DFT results

Task: estimate the harmonic transition-state theory on optB88-vdW//rev-vdW-DF2 result for the reaction Mo((CH3)3CN)2(N(CH3)2)2* → Mo((CH3)3CN)2(N(CH3)2)* + N(CH3)2* on Mo(110) precovered with 1.7 N(CH3)2 per nm² (1.75 nm² cell) (remark: the same calculation in rev-vdW-DF2 missed its lab check on clean surfaces' barriers; may be too fast, as any rise to the separated fragments isn't counted).
Answer: log10 kf(200 °C) in s⁻¹ 10.6, log10 kf(300 °C) in s⁻¹ 11.1, log10 kf(400 °C) in s⁻¹ 11.4 and log10 of the unblocked reaction probability per gas-surface encounter at 300 °C (no blocking by the layer) 0.0

Q: What does harmonic transition-state theory on optB88-vdW//rev-vdW-DF2 give for the dissociation of adsorbed CH3C(C)C(C)CH2 into adsorbed CH2C(C)C(C)CH2 and H on Ru(10-15) (remark: the same calculation in rev-vdW-DF2 missed its lab check on barriers)?
A: The log10 kf(200 °C) in s⁻¹ is 5.0, the log10 kf(300 °C) in s⁻¹ is 6.4, the log10 kf(400 °C) in s⁻¹ is 7.3 and the log10 of the reverse reaction rate per site in s⁻¹ at unit coverages and 300 °C is 4.5.

Q: What does harmonic transition-state theory on optB88-vdW//rev-vdW-DF2 give for the reaction Hacac* → acac* + H* on Rh(211) (Hacac: acetylacetone (enol), acac: acetylacetonate) (remark: the same calculation in rev-vdW-DF2 missed its lab check on barriers)?
A: The log10 kf(200 °C) in s⁻¹ is 7.0, the log10 kf(300 °C) in s⁻¹ is 8.1, the log10 kf(400 °C) in s⁻¹ is 8.8, the log10 of the reverse reaction rate per site in s⁻¹ at unit coverages and 300 °C is 4.1 and the base-10 logarithm of the reactive sticking coefficient at 300 °C is 0.0.